{"formula": "substitutional Mn (Ni site) at the (011) twin boundary of NiSi in the MnP structure", "case": "solute coverage of 1.51 nm⁻²", "xc": "r2SCAN + Landauer transport", "remark": "this method missed its lab check on pure metals' clean boundaries; what a magnetic solute adds depends strongly on the functional; the functionals differ on the solute's moment; may not be converged", "specific resistance of the spin-up channel [fΩ m²]": 3.88, "specific resistance of the spin-down channel [fΩ m²]": 3.94}
{"formula": "Co on the Si sublattice at the (101) twin in C54 TiSi₂", "case": "2.49 solute atoms per square nanometre, a-axis shortest, c-axis longest", "xc": "LDA + Landauer transport", "remark": "the same calculation in r2SCAN missed its lab check on pure metals' clean boundaries; the functionals differ widely on the added resistance; what a magnetic solute adds depends strongly on the functional; the functionals differ on the solute's moment; may not be converged; its magnetic state is unsure", "specific resistance of the spin-up channel [fΩ m²]": 2.01, "specific resistance of the spin-down channel [fΩ m²]": 2.20}
{"formula": "fcc Rh Σ9 (114)[11̄0] symmetrical tilt grain boundary containing Ni", "case": "replacing Rh, 3.26 solute atoms per nm²", "xc": "LDA + Landauer transport", "remark": "the same calculation in r2SCAN missed its lab check on pure metals' clean boundaries; what a magnetic solute adds depends strongly on the functional; the functionals differ on the solute's moment; may not be converged; its magnetic state is unsure", "specific resistance of the spin-up channel [fΩ m²]": 0.841, "specific resistance of the spin-down channel [fΩ m²]": 0.841}
{"formula": "manganese incorporated on the nickel sublattice at the Σ5 (210) symmetric tilt grain boundary about [001] in CsCl-type NiAl", "case": "solute coverage of 1.36 nm⁻²", "xc": "LDA + Landauer transport", "remark": "the same calculation in r2SCAN missed its lab check on pure metals' clean boundaries; what a magnetic solute adds depends strongly on the functional; may not be converged", "specific resistance of the spin-up channel [fΩ m²]": 1.54, "specific resistance of the spin-down channel [fΩ m²]": 2.19}